Calculated properties

Formula, Space group, Case, Functional, Result, measured
RbNa2, P-3m1, -, DFT-PBEsol, heat of formation 0.05 eV/atom, -
TiRuAl2, #216, -, DFT-r2SCAN, softest optical mode frequency at q = 0 (negative if unstable) 192.0 cm⁻¹, -
CaZn2P2, #164, under uniaxial strain of -1% in the [0001] direction, DFT-PBEsol, unit-cell parameter a 3.994 Å; cell length c 6.665 Å; mass per unit volume 4.198 g/cm^3; average nearest-neighbour interatomic distance 2.506 Å; d_min(P–first shell) 2.410 Å; longest P–neighbour distance in the first coordination sphere 2.490 Å, "unstrained CaZn2P2 (CaAl2Si2 type, P-3m1): a = 4.038, c = 6.836 Å (X-ray diffraction)"
AlB2-type NbB2, P6/mmm, +1% uniaxial strain along [0001], MACE-MPA-0 (machine-learned potential), softest optical mode frequency at q = 0 (negative if unstable) 349.2 cm⁻¹, -